{"compound": "ZrCuPb2", "space_group": "P4/nmm", "system": "+3.6% biaxial strain in the (001) plane", "method": "MACE-MPA-0 (machine-learned potential)", "V/N [Å^3/atom]": 22.6}